[r²SCAN] Al2ZrO5 (#15): calculated band gap = 3.98 eV
[r²SCAN] Mn7C (#12): formation energy from the elements = -0.02 eV atom⁻¹
[r²SCAN] Fe2ZrO4 (#82): energy of the lowest non-altermagnetic order relative to the lowest altermagnetic order = -37.0 meV per magnetic atom
[r2SCAN+rVV10] AgAsS (Pnma): density = 5.18 g cm⁻³, ΔE vs. competing phases = 30 meV per atom, cohesive energy = 3.20 eV atom⁻¹
[r²SCAN] KBa5Hf4OsTcO18 (#10): stabilisation energy of spiral magnetic order with respect to the lowest-energy collinear order = 4.9 meV per magnetic atom, spin-spiral rotation angle per unit length = 177 ° per nm, modulation period of the spiral spin structure = 20 Å, spin-spiral turn angle between the closest neighbors that turn, measured from collinear alignment = 77 deg
[r2SCAN+rVV10] In2V2Te5 (P-3m1): cell volume per atom = 30.5 A^3/atom
[r2SCAN+rVV10] MgZnBeS3 (#29): density = 2.93 g cm⁻³, ΔE vs. competing phases = 41 meV per atom, cohesive energy = 4.03 eV atom⁻¹
[PBEsol] TiV4As3 (#62): density = 7.04 g cm⁻³, ΔE vs. competing phases = 58 meV per atom, DOS at the Fermi level = 0.67 per eV per atom
[r²SCAN] K2TlGaO4 (#82), (211) face: surface energy γ = 0.87 J/m^2
[r2SCAN+rVV10] MgGaAt5 (C2/m): density = 6.65 g cm⁻³, ΔE vs. competing phases = 7 meV per atom
[r²SCAN] YCoIn2 (#10): shear modulus G = 36 GPa, Young's modulus E = 93 GPa
[r2SCAN+rVV10] Th3IrO4H4 (#123), (001) face: surface energy γ = 1.42 J/m^2
[r²SCAN] LiFe2AlSi2 (#99): density = 4.10 g cm⁻³, ΔE vs. competing phases = 142 meV per atom, cohesive energy = 4.12 eV atom⁻¹, DOS at the Fermi level = 0.34 per eV per atom
[HSE06] CuPd2F6 (#14): calculated smallest direct gap = 3.48 eV
[r2SCAN+U] SrMnSi2O6 (#87): largest atomic magnetic moment = 4.10 Bohr magnetons, saturation magnetization = 0.00 T, magnetic energy difference ΔE = E_other − E_FM (lowest-energy other order) = -3.7 meV per magnetic atom
[r²SCAN] Li2Cu2O3 (#63) (remark: the magnetic order is undecided): net magnetic moment μ = 0.19 μB per atom
[r²SCAN] Ca3Ag4Au3 (P21/m): density = 8.67 g cm⁻³, ΔE vs. competing phases = 7 meV per atom, cohesive energy = 3.31 eV atom⁻¹, DOS at the Fermi level = 0.35 per eV per atom
[r2SCAN+rVV10] CuZrSbO5 (#9): largest atomic magnetic moment = 0.64 Bohr magnetons, absolute spin polarisation at the Fermi level = 0.00 %, magnetic energy difference ΔE = E_other − E_FM (lowest-energy other order) = -25 meV per magnetic atom
[r²SCAN] SiOI2 (Pna21): net magnetic moment μ = 0.00 μB per atom
[r²SCAN] Ti3MnFe2N (#227): net magnetic moment μ = 0.53 μB per atom
[r2SCAN+rVV10] Y2SbO5 (#14): net magnetic moment μ = 0.00 μB per atom
[r2SCAN+rVV10] AuRe3Se4 (#2): bulk modulus B_0 = 55 GPa
[the RPA on the bulk modulus (on r2SCAN's orbitals)] β-Ge3N4 (P63/m): RPA bulk modulus = 202 GPa [expt.: bulk modulus = 218 GPa (β)]
[r²SCAN] Ge3WN6 (#2), nonmagnetic calculation: formation energy from the elements = -0.06 eV atom⁻¹
[diffusion Monte Carlo on cohesion (with LDA's fixed nodes)] Li2BaI4 (#97): E_coh (DMC) = 3.20 eV atom⁻¹
[r2SCAN+U] Li11Cr3Ti4O18 (#12): bulk modulus B_0 = 125 GPa
[r2SCAN+rVV10] IrTeF7 (#4): net magnetic moment μ = 0.00 μB per atom
[r2SCAN+U] NiGe2O5 (#14): net magnetic moment μ = 0.00 μB per atom
[r2SCAN+rVV10] GaSnSb (#194): formation energy from the elements = -0.06 eV atom⁻¹
[r²SCAN] FeGa4 (#220): shear modulus G = 39 GPa, Young's modulus E = 100 GPa
[PBEsol] Fe3TiN4 (I-42m): bulk modulus B_0 = 268 GPa
[r²SCAN] scandium(III) selenide (#70): shear modulus G = 35 GPa, Young's modulus E = 87 GPa